{"compound": "MgAl2Te4", "space_group": "R-3m", "method": "r2SCAN+rVV10", "smallest principal value of the conduction-band effective mass tensor [m₀]": 0.28, "heaviest principal electron mass [m₀]": 0.58, "electron DOS mass [m₀]": 1.39, "splitting between the lowest and next conduction bands at the conduction band minimum [eV]": 0.34, "minimum interband spacing to the next-higher band over near-edge electron states [eV]": 0.17, "magnitude of the exchange splitting of the conduction band edge [eV]": 0.00}
{"compound": "Cs2NiVI6", "space_group": "Fm-3m, no. 225", "method": "r2SCAN+U", "smallest principal value of the conduction-band effective mass tensor [m₀]": 1.31, "heaviest principal electron mass [m₀]": 1.31, "electron DOS mass [m₀]": 1.55, "splitting between the lowest and next conduction bands at the conduction band minimum [eV]": 0.31, "minimum interband spacing to the next-higher band over near-edge electron states [eV]": 0.21, "magnitude of the exchange splitting of the conduction band edge [eV]": 0.76}
{"compound": "Tl2CaO2", "space_group": "P-3m1, no. 164", "method": "DFT (r2SCAN)", "smallest principal value of the conduction-band effective mass tensor [m₀]": 0.58, "heaviest principal electron mass [m₀]": 4.73, "electron DOS mass [m₀]": 2.80, "splitting between the lowest and next conduction bands at the conduction band minimum [eV]": 0.58, "minimum interband spacing to the next-higher band over near-edge electron states [eV]": 0.40, "hole effective mass in the lightest direction [m₀]": 0.94}
{"compound": "Zr2Se3S3", "space_group": "Pm, no. 6", "method": "a calculation of effective masses (r2SCAN on HSE06+D3's structure, without spin-orbit coupling)", "smallest principal value of the conduction-band effective mass tensor [m₀]": 0.18, "heaviest principal electron mass [m₀]": 2.42, "electron DOS mass [m₀]": 0.77, "splitting between the lowest and next conduction bands at the conduction band minimum [eV]": 0.59, "minimum interband spacing to the next-higher band over near-edge electron states [eV]": 0.44, "magnitude of the exchange splitting of the conduction band edge [eV]": 0.00}
{"compound": "RbK2Au3P2", "space_group": "R-3m, no. 166", "method": "DFT (r2SCAN)", "smallest principal value of the conduction-band effective mass tensor [m₀]": 0.30, "heaviest principal electron mass [m₀]": 0.58, "electron DOS mass [m₀]": 1.11, "splitting between the lowest and next conduction bands at the conduction band minimum [eV]": 1.21, "minimum interband spacing to the next-higher band over near-edge electron states [eV]": 0.45, "hole effective mass in the lightest direction [m₀]": 0.56}
{"compound": "CaMgNiH4", "space_group": "P2_13, no. 198", "method": "r2SCAN+rVV10", "smallest principal value of the conduction-band effective mass tensor [m₀]": 2.56, "heaviest principal electron mass [m₀]": 2.56, "electron DOS mass [m₀]": 9.05, "splitting between the lowest and next conduction bands at the conduction band minimum [eV]": 0.09, "minimum interband spacing to the next-higher band over near-edge electron states [eV]": 0.00, "magnitude of the exchange splitting of the conduction band edge [eV]": 0.00}
{"compound": "InSnSeCl", "space_group": "Pmn2_1, no. 31", "method": "DFT (r2SCAN)", "smallest principal value of the conduction-band effective mass tensor [m₀]": 0.13, "heaviest principal electron mass [m₀]": 0.52, "electron DOS mass [m₀]": 0.39, "splitting between the lowest and next conduction bands at the conduction band minimum [eV]": 0.82, "minimum interband spacing to the next-higher band over near-edge electron states [eV]": 0.63, "hole effective mass in the lightest direction [m₀]": 0.11}
{"compound": "InSn2ICl4", "space_group": "I4/mcm", "method": "DFT (r2SCAN)", "smallest principal value of the conduction-band effective mass tensor [m₀]": 0.20, "electron DOS mass [m₀]": 0.93, "splitting between the lowest and next conduction bands at the conduction band minimum [eV]": 0.86, "minimum interband spacing to the next-higher band over near-edge electron states [eV]": 0.82, "hole effective mass in the lightest direction [m₀]": 0.25, "hole effective mass in the heaviest direction [m₀]": 2.34}
{"compound": "ZnAlAsSe", "space_group": "Pmm2, no. 25", "method": "DFT (r2SCAN)", "smallest principal value of the conduction-band effective mass tensor [m₀]": 0.16, "heaviest principal electron mass [m₀]": 0.25, "electron DOS mass [m₀]": 0.19, "splitting between the lowest and next conduction bands at the conduction band minimum [eV]": 0.78, "minimum interband spacing to the next-higher band over near-edge electron states [eV]": 0.73, "hole effective mass in the lightest direction [m₀]": 0.16}
{"compound": "Na2Ge2AsP", "space_group": "R3m", "method": "DFT-PBE", "smallest principal value of the conduction-band effective mass tensor [m₀]": 0.22, "heaviest principal electron mass [m₀]": 0.43, "electron DOS mass [m₀]": 0.90, "splitting between the lowest and next conduction bands at the conduction band minimum [eV]": 1.14, "minimum interband spacing to the next-higher band over near-edge electron states [eV]": 0.93, "hole effective mass in the lightest direction [m₀]": 0.16}
{"compound": "ZnSiAsP", "space_group": "Pmm2", "method": "DFT (r2SCAN)", "smallest principal value of the conduction-band effective mass tensor [m₀]": 0.18, "heaviest principal electron mass [m₀]": 0.33, "electron DOS mass [m₀]": 0.27, "splitting between the lowest and next conduction bands at the conduction band minimum [eV]": 1.79, "minimum interband spacing to the next-higher band over near-edge electron states [eV]": 0.19, "hole effective mass in the lightest direction [m₀]": 0.13}
{"compound": "NaCuSn4Te5", "space_group": "I-4, no. 82", "method": "DFT (r2SCAN)", "smallest principal value of the conduction-band effective mass tensor [m₀]": 0.14, "heaviest principal electron mass [m₀]": 0.46, "electron DOS mass [m₀]": 1.265, "splitting between the lowest and next conduction bands at the conduction band minimum [eV]": 0.18, "hole effective mass in the lightest direction [m₀]": 0.116, "hole effective mass in the heaviest direction [m₀]": 0.248}
{"compound": "PbGaCl3", "space_group": "R3c, no. 161", "method": "DFT (r2SCAN)", "smallest principal value of the conduction-band effective mass tensor [m₀]": 0.49, "heaviest principal electron mass [m₀]": 1.58, "electron DOS mass [m₀]": 2.16, "splitting between the lowest and next conduction bands at the conduction band minimum [eV]": 0.26, "minimum interband spacing to the next-higher band over near-edge electron states [eV]": 0.00, "hole effective mass in the lightest direction [m₀]": 2.98}
{"compound": "HfSe3", "space_group": "P2_1/m, no. 11", "method": "r2SCAN+rVV10", "smallest principal value of the conduction-band effective mass tensor [m₀]": 0.13, "heaviest principal electron mass [m₀]": 7.91, "electron DOS mass [m₀]": 2.00, "splitting between the lowest and next conduction bands at the conduction band minimum [eV]": 0.32, "minimum interband spacing to the next-higher band over near-edge electron states [eV]": 0.18, "magnitude of the exchange splitting of the conduction band edge [eV]": 0.00}
{"compound": "NbS2BrCl", "space_group": "Cm", "method": "r2SCAN+D4", "smallest principal value of the conduction-band effective mass tensor [m₀]": 0.57, "heaviest principal electron mass [m₀]": 18.3, "electron DOS mass [m₀]": 2.65, "splitting between the lowest and next conduction bands at the conduction band minimum [eV]": 0.42, "minimum interband spacing to the next-higher band over near-edge electron states [eV]": 0.28, "hole effective mass in the lightest direction [m₀]": 0.52}
{"compound": "AgSbS2", "space_group": "C2, no. 5", "method": "DFT (r2SCAN)", "smallest principal value of the conduction-band effective mass tensor [m₀]": 0.13, "heaviest principal electron mass [m₀]": 5.59, "electron DOS mass [m₀]": 1.60, "splitting between the lowest and next conduction bands at the conduction band minimum [eV]": 0.55, "minimum interband spacing to the next-higher band over near-edge electron states [eV]": 0.29, "magnitude of the exchange splitting of the conduction band edge [eV]": 0.00}